Calculations on Mo3InS3 (space group P6_3/m) with r²SCAN yield a lattice constant a of 8.717 Å and a lattice constant c of 4.433 Å.

Calculations on a bismuth-on-zirconium substitution (Bi_Zr) (site 1 of 3) in Zr3MoAl2N2 (space group P3m1) (on 1 of 12 sublattice sites) with r²SCAN yield a lattice constant a of 3.177 Å, a lattice constant c of 14.39 Å, a mean distance from the doped site to its 3 nearest neighbours of 2.703 Å and a change in volume per atom of 1.207 %.